Simulation summary

r2SCAN meta-GGA predicts that RuCo₃Zr₄Si₄ in P-1, #2 has a mean Ru–neighbor distance (6 nearest neighbors) of 2.504 Å.

HSE06+D3 predicts that RuTiPb₂O₆ in Pm, #6 has a mean Ru–neighbor distance (6 nearest neighbors) of 1.996 Å and a mean Ti–neighbor distance (6 nearest neighbors) of 1.995 Å.